Calculated properties

With r2SCAN on a learned potential's paths, we obtain for Al vacancy (V$_{\mathrm{Al}}$) diffusion in D022 tantalum trialuminide (path: the easiest) an E$_{mig}$ of 1.19 eV.
Calculations on a dilute Ag solute in NbP (I41md) with r²SCAN (remark: it replaces Nb) yield a heat of solution ΔH$_{sol}$ at the solubility limit of 2.38 eV and a solute-induced volume change of 4.5 Å³ per solute atom.
With r2SCAN+U, we obtain for the (100) surface of trirutile VTa$_2$O$_6$ (2 O termination above O) an O surface-atom displacement along the outward normal, referenced to the slab center of 0.13 Å.
Calculations on a substitutional I impurity at the Se site in monoclinic RbBSe$_3$ (P2$_1$/c) (at (0.04, 0.69, 0.86) on a 4e lattice site) with HSE06 (remark: further charges may be stable) yield a (-1/+1) level relative to the valence band maximum of 1.20 eV and a (-1/+1) level's depth below the conduction band minimum of 1.31 eV.
With HSE06, we obtain for the (112) surface of tetragonal MoZnMg$_2$N$_4$ (I$\bar{4}$2m) (3 N termination above Mg$_2$ZnMo, from the bulk band edges) a conduction band minimum below the vacuum level of 4.15 eV.
With r2SCAN on a learned potential's paths, we obtain for Zn migration by the vacancy mechanism in Zn4InGaO7 (P63/mmc) (charge: 2, path: the easiest) an E$_{mig}$ of 1.16 eV.
With HSE06, we obtain for the Ga–F complex (Ga$_{\mathrm{Hf}}$–F$_{\mathrm{O}}$) in monoclinic HZO (Pc) (ordered mixed crystal) a (0/+1) level relative to the valence band maximum of 0.64 eV and a donor ionization energy (0/+1) of 4.94 eV.
With r²SCAN, we obtain for a neutral Si vacancy in orthorhombic CoTiSi (Pnma) (silicon chemical potential at its upper limit) a formation energy without structural relaxation of 4.45 eV and a total magnetic moment change ΔM of -3.7 Bohr magnetons.
With HSE06, we obtain for Ni on Mg's site in MgSb2O4 (P42/mbc) a (0/+1) level relative to the valence band maximum of 0.18 eV and a donor ionization energy (0/+1) of 3.24 eV.
Calculations on a neutral Bi vacancy in tetragonal Bi$_2$Sr$_5$O$_2$ (P4/mmm) (Wyckoff position 1d at (0.5, 0.5, 0.5), in the Bi-rich limit) with r2SCAN+rVV10 yield an E$_f$ of 3.57 eV.
Calculations on monoclinic SnBi$_3$S$_6$ (P2$_1$/m) with r2SCAN+rVV10 yield an energy of exfoliation of 44.5 meV/Å², an exfoliation energy of 103 meV per atom, an exfoliation energy E$_{exf}$ with the layer frozen at its bulk geometry of 78.1 meV/Å², a monolayer DOS at E$_F$ of 0.25 per eV per atom and a single-layer band overlap of 0.51 eV.
With r2SCAN+rVV10, we obtain for the (10-11) surface of AgInTeSe (R3m) (ending in half a plane of Te over Ag) an electron work function of 5.48 eV.
With HSE06, we obtain for the (20$\bar{1}$) surface of monoclinic Nd$_3$Si$_2$S$_8$Br (C2/c) (S termination above S, S and S, from the bulk band edges) (remark: 4f levels left out) an E$_{vac}$ − E$_{VBM}$ of 7.19 eV.
With r2SCAN+rVV10 with HSE06 band edges, we obtain for Ce on In's site in InAlAs2 (R3m) (in the growth that favours it most) a defect formation enthalpy with the Fermi energy at midgap of 2.47 eV.
With r²SCAN, we obtain for the (10$\bar{1}$4) surface of ilmenite-type zinc metatitanate (O termination above 2 O) an O surface-atom displacement along the outward normal, referenced to the slab center of -0.05 Å.
With HSE06, we obtain for a substitutional Ti impurity at the Si site in hafnon (hafnium silicate) an emission linewidth at room temperature for hole capture by the -1 charge state of 0.80 eV.
Calculations on the S–Nb complex (S$_{\mathrm{O}}$–Nb$_{\mathrm{Hf}}$) in monoclinic hafnium oxide (P2$_1$/c) with r²SCAN (remark: a level of Nb_Hf–S_O may be missing) yield a pair binding energy ((Nb$_{\mathrm{Hf}}$-S$_{\mathrm{O}}$)$^{•••••}$ formed from Nb$_{\mathrm{Hf}}^{•}$ + S$_{\mathrm{O}}^{••••}$, energy cost of separating the pair) of -0.64 eV, a pair binding energy ((Nb$_{\mathrm{Hf}}$-S$_{\mathrm{O}}$)$^{•••}$ formed from Nb$_{\mathrm{Hf}}^{•}$ + S$_{\mathrm{O}}^{••}$, energy cost of separating the pair) of -0.29 eV, a pair binding energy ((Nb$_{\mathrm{Hf}}$-S$_{\mathrm{O}}$)$^{•}$ formed from Nb$_{\mathrm{Hf}}^{•}$ + S$_{\mathrm{O}}^{×}$, energy cost of separating the pair) of 0.23 eV, a pair binding energy ((Nb$_{\mathrm{Hf}}$-S$_{\mathrm{O}}$)$^{×}$ formed from Nb$_{\mathrm{Hf}}^{×}$ + S$_{\mathrm{O}}^{×}$, energy cost of separating the pair) of 0.35 eV and a pair binding energy ((Nb$_{\mathrm{Hf}}$-S$_{\mathrm{O}}$)′ formed from Nb$_{\mathrm{Hf}}$′ + S$_{\mathrm{O}}^{×}$, energy cost of separating the pair) of 0.58 eV.
Calculations on the (301) surface of olivine-type GaYCaO$_4$ (O termination above O and Ga, from the bulk band edges) with r²SCAN yield a conduction band minimum below the vacuum level of 2.34 eV.
Calculations on the (10$\bar{1}$1) surface of hcp thallium (Tl termination above Tl) with r²SCAN yield an azimuthally averaged tensile surface stress of -0.1 N/m.
With r²SCAN, we obtain for the (11$\bar{2}$0) surface of rhombohedral Pd$_4$Zr$_3$ (R$\bar{3}$) (half a layer of Pd termination above Zr) an electron work function of 3.95 eV.
With r²SCAN, we obtain for the (10$\bar{1}$0) surface of trigonal Ga$_2$Au$_2$MgSr (P$\bar{3}$m1) (half a layer of SrMg termination above AuGa) an electron work function of 3.16 eV.
Calculations on a Ga vacancy in monoclinic Ga$_2$Ca$_3$N$_4$ (C2/c) with HSE06 (remark: further charges may be stable) yield a (+2/+3) level relative to the valence band maximum of 0.84 eV, a (+2/+3) level's depth below the conduction band minimum of 2.34 eV, a (-2/+2) level relative to the valence band maximum of 0.97 eV, a (-2/+2) level's depth below the conduction band minimum of 2.21 eV, a (-3/-2) level relative to the valence band maximum of 0.98 eV and a (-3/-2) level's depth below the conduction band minimum of 2.20 eV.
With r²SCAN, we obtain for a self-trapped hole in Ta2O5 (Cm) a self-trapping energy E$_{ST}$ of 0.72 eV, a height of the level above the top of the valence band of 1.91 eV and a strain energy of the distorted lattice of 1.19 eV.
Calculations on orthorhombic CrInO$_3$ (Pnma) with r2SCAN+U yield a net magnetic moment μ of 0.00 μ_B/atom.